Simulation summary

At the optB88-vdW//r2SCAN+rVV10 level, the reaction O-H* + GeCl4 → O-GeCl3* + HCl on dehydrated amorphous SiO2 with 1.4 free OH groups per nm² and strained, exposed Si atoms (A = 1.45 nm² per cell) (remark: r2SCAN+rVV10 missed its lab check on barriers; one patch of a glass that a learned potential made; the slab has a lower form) shows an E_a from the adsorbed state of 1.16 eV and a transition-state level, with the zero of energy at the separated reactants of 0.42 eV.
At the rev-vdW-DF2//r2SCAN+rVV10 level, the reaction F* + RuO4 → RuO4F* (bound by one of its O in the place of that F) on Si3N4 (amorphous, 4.3 F and 4.3 NH per nm² of surface) (A = 1.16 nm² per cell) (remark: r2SCAN+rVV10 missed its lab check on barriers; a higher saddle may lie on the way; its edge-sharing tetrahedra may be unusually reactive; one patch of a glass that a learned potential made; the slab has a lower form) shows an E_a from the adsorbed state of 1.39 eV and a transition-state level, with the zero of energy at the separated reactants of 0.92 eV.
At the optB88-vdW//r2SCAN+rVV10 level, the reaction Si-H* + MoO2Cl2 → Si-Cl* + MoHO2Cl on Si(100) (2×1) reconstructed surface with every dimer atom capped by one H (A = 1.18 nm² per cell) (remark: r2SCAN+rVV10 missed its lab check on barriers; a lower, reacted state exists) shows an E_a from the adsorbed state of 0.99 eV.
At the rev-vdW-DF2//r2SCAN+rVV10 level, the reaction PH* → P* + H* (decomposition of an adsorbed fragment; the group's H moves to a surface Ge atom that is bonded to its site) bridging neighbouring atoms of two dimers in one row (Si and Si) on otherwise clean 2×1 surface of fully strained Si0.5Ge0.5(001) on Si, in-plane strain −2.0% (A = 2.36 nm² per surface cell) (remark: r2SCAN+rVV10 missed its lab check on barriers; one random arrangement of the alloy; the reference surface relaxed to a lower form) shows an activation energy of 1.18 eV and an activation energy of the reverse reaction of 0.68 eV.